When cubic Zr3Pd (space group Pm-3n, cubic) is calculated with PET-OMat-S (machine-learned potential), the longitudinal speed of sound in a polycrystal is 4.034 km/s, the transverse speed of sound in a polycrystal is 1.415 km/s and the elastic Debye temperature is 174.4 K.
We ran PET-OMAD-S (machine-learned potential) on ullmannite-type IrBiTe and found that its longitudinal speed of sound in a polycrystal is 3.992 km/s, its transverse speed of sound in a polycrystal is 2.263 km/s and its elastic Debye temperature is 262.6 K.
When tetragonal CsGaTe2 (space group P4_2/m, tetragonal) is calculated with DFT (LDA), the longitudinal speed of sound in a polycrystal is 2.100 km/s, the transverse speed of sound in a polycrystal is 1.026 km/s and the elastic Debye temperature is 94.95 K.
We ran MACE-MPA-0 (machine-learned potential) on cubic Sr4In6O12Te (space group I-43m, cubic) and found that its longitudinal speed of sound in a polycrystal is 3.943 km/s, its transverse speed of sound in a polycrystal is 1.318 km/s and its elastic Debye temperature is 154.6 K.
When rhombohedral Mo3CP2 (space group R32, rhombohedral) is calculated with DFT-PBEsol, the longitudinal speed of sound in a polycrystal is 7.677 km/s, the transverse speed of sound in a polycrystal is 4.293 km/s and the elastic Debye temperature is 607.5 K.
When tetragonal YInP2O8 (space group I-4m2, tetragonal) is calculated with DFT-r2SCAN, the longitudinal speed of sound in a polycrystal is 7.150 km/s, the transverse speed of sound in a polycrystal is 3.751 km/s and the elastic Debye temperature is 553.4 K.
We ran DFT-PBEsol on orthorhombic NiSbO2 (space group C222_1, orthorhombic) and found that its longitudinal speed of sound in a polycrystal is 4.460 km/s, its transverse speed of sound in a polycrystal is 2.300 km/s and its elastic Debye temperature is 323.6 K.
We ran PET-OMat-S+D3(BJ) (machine-learned potential) on cubic LiTaOsSi (space group F-43m, cubic) and found that its longitudinal speed of sound in a polycrystal is 5.380 km/s, its transverse speed of sound in a polycrystal is 2.970 km/s and its elastic Debye temperature is 412.8 K.
When orthorhombic ScAlB4 (space group Pmmm, orthorhombic) is calculated with DFT-PBEsol, the longitudinal speed of sound in a polycrystal is 10.72 km/s, the transverse speed of sound in a polycrystal is 6.567 km/s and the elastic Debye temperature is 1035 K.
When cubic Y2CuAl (space group Fm-3m, cubic) is calculated with PET-OMAD-S (machine-learned potential), the longitudinal speed of sound in a polycrystal is 4.517 km/s, the transverse speed of sound in a polycrystal is 2.434 km/s and the elastic Debye temperature is 289.4 K.
When LiHfRhGe (space group F-43m) is calculated with PET-OMAD-S (machine-learned potential), the longitudinal speed of sound in a polycrystal is 4.628 km/s, the transverse speed of sound in a polycrystal is 2.343 km/s and the elastic Debye temperature is 319.4 K.
We ran DFT-PBEsol on orthorhombic NbVNi2 (space group Imma, orthorhombic) and found that its longitudinal speed of sound in a polycrystal is 5.824 km/s, its transverse speed of sound in a polycrystal is 2.527 km/s and its elastic Debye temperature is 362.1 K.
When HfCu4Al (space group F-43m) is calculated with MACE-MPA-0 (machine-learned potential), the longitudinal speed of sound in a polycrystal is 4.642 km/s, the transverse speed of sound in a polycrystal is 2.228 km/s and the elastic Debye temperature is 312.1 K.
We ran MACE-MPA-0 (machine-learned potential) on cubic ScPtAs (space group F-43m, cubic) and found that its longitudinal speed of sound in a polycrystal is 4.271 km/s, its transverse speed of sound in a polycrystal is 1.915 km/s and its elastic Debye temperature is 239.6 K.
We ran DFT-PBEsol on Rb4K4SeS3 (space group Pm) and found that its longitudinal speed of sound in a polycrystal is 3.360 km/s, its transverse speed of sound in a polycrystal is 1.843 km/s and its elastic Debye temperature is 191.9 K.
We ran DFT-PBEsol on monoclinic Cs4Si2AsP3 (space group Cm, monoclinic) and found that its longitudinal speed of sound in a polycrystal is 2.816 km/s, its transverse speed of sound in a polycrystal is 1.495 km/s and its elastic Debye temperature is 155.6 K.